Calculations on a neutral palladium-on-tellurium antisite defect (Pd(Te)) in Pd2AuTe6 (space group P-31m) (27-atom cell, μ_i = μ_i(pure element)) with r²SCAN (remark: doubtful: the cells may differ in a second way, such as a distortion that only some of them made, so their differences needn't come from the stated change) yield a formation energy E_f of -0.1 eV.